First-principles data

MACE-MPA-0 (machine-learned potential) run on pyrochlore Lu2Ti2O7 (Fd-3m) finished: volume = 11.5 Å3/atom